Calculated properties

Compound  Symmetry  Method  Result
Co3Mn4NaO12  Im-3  PBE+U  a 7.359 Å
Fe6Cr4PrSi2  C2/m  PBE  a 12.17 Å; unit-cell edge length b 4.579 Å; lattice parameter c 8.549 Å; β (conventional cell) 134.3 °